{"formula": "PbMnIn2I6", "sg": "R3", "xc": "r2SCAN+U+rVV10", "centroid of the occupied In 5s PDOS (E_VBM = 0) [eV]": -2.49, "5p orbital population per In atom (occupied states)": 0.9, "5p orbital population per I atom (occupied states)": 5.4, "centroid of the occupied I 5p PDOS (E_VBM = 0) [eV]": -1.91}
{"formula": "BiMoO4", "sg": "Pnc2", "xc": "r2SCAN+U", "mean Bader effective charge Q_B of Bi [e]": 2.07, "mean Bader effective charge Q_B of Mo [e]": 2.60, "mean Bader effective charge Q_B of O [e]": -1.17}
{"formula": "KBeAs", "sg": "Pnma", "xc": "r2SCAN shifted to the HSE06 gap", "n (E ∥ a, λ = 589 nm)": 2.43, "refractive index along the b axis at 589 nm": 3.04, "refractive index for 589 nm light polarised parallel to the c-axis": 2.62}
{"formula": "CsAg3Ca4Br12", "sg": "Im-3", "xc": "r2SCAN+rVV10", "5p orbital population per Cs atom (occupied states)": 6.0, "centroid of the occupied Cs 5p PDOS (E_VBM = 0) [eV]": -7.30, "4d orbital population per Ag atom (occupied states)": 9.9, "centroid of the occupied Ag 4d PDOS (E_VBM = 0) [eV]": -2.10, "4p orbital population per Br atom (occupied states)": 5.7, "centroid of the occupied Br 4p PDOS (E_VBM = 0) [eV]": -2.22}
{"formula": "AcCuAsH", "sg": "P3m1", "xc": "r2SCAN", "EFG V_zz (As) [×10²¹ V/m²]": -7.15, "electric field gradient asymmetry η at the arsenic nucleus": 0.00, "magnitude of e²qQ/h at the As site [MHz]": 53.8, "highest-frequency As NQR line [MHz]": 26.9, "EFG V_zz (H) [×10²¹ V/m²]": 0.075, "electric field gradient asymmetry η at the hydrogen nucleus": 0.00}
{"formula": "Mg3Rh3CuGa2", "sg": "P-62m", "xc": "r2SCAN", "magnitude of e²qQ/h at the Ga site [MHz]": 20.4, "highest-frequency Ga NQR line [MHz]": 10.2}
{"formula": "Cs3K3HgCl8", "sg": "R-3m", "xc": "r2SCAN + SOC", "valence-band spin splitting Δ_v [meV]": 0.00, "linear-in-k valence-band spin-splitting parameter [eV Å]": 0.00, "energy separation of the spin-split conduction bands [meV]": 0.00, "conduction-band spin-splitting constant α [eV Å]": 0.00}
{"formula": "CaFePN", "sg": "P4/nmm", "xc": "r2SCAN", "saturation magnetisation μ_0M_s [T]": 0.31, "Fermi-level spin polarization [%]": -55}
{"formula": "MnScInTe3", "sg": "Pnma", "xc": "r2SCAN+rVV10", "cell volume per atom [Å³ per atom]": 30.0}
{"formula": "PdAl6Si2", "sg": "P-62m", "xc": "r2SCAN", "lightness (L*)": 87, "a* coordinate in CIELAB color space": -1, "b* coordinate in CIELAB colour space": -2, "chroma (C*_ab)": 2}
{"formula": "PaPuO4", "sg": "I41/amd", "xc": "r2SCAN", "cell volume per atom [Å³ per atom]": 13.4}
{"formula": "MgZn2Ti3O8", "sg": "C2/m", "xc": "r2SCAN+U", "bulk modulus divided by modulus of rigidity": 2.36, "longitudinal elastic wave velocity (v_l) [km/s]": 7.62, "transverse acoustic velocity [km/s]": 3.96, "v_m [km/s]": 4.44, "Debye temp. [K]": 596, "glass limit of κ_lat [W/m·K]": 1.8}
{"formula": "Ba8P5At", "sg": "I-4", "xc": "r2SCAN", "r²SCAN bandgap excluding SOC [eV]": 1.42}
{"formula": "krauskopfite (BaSi2O4(OH)2·2H2O)", "xc": "r2SCAN", "elastic stiffness constant C46 [GPa]": 8.0}
{"formula": "Ti4Bi2N", "sg": "I4/mmm", "xc": "r2SCAN", "net magnetic moment μ [μB/atom]": 0.00}
{"formula": "BaCuAsSe3", "sg": "P21/m", "xc": "r2SCAN+rVV10", "hole effective mass along b [mₑ]": 0.43, "hole mass 7° off the a-axis [mₑ]": 13}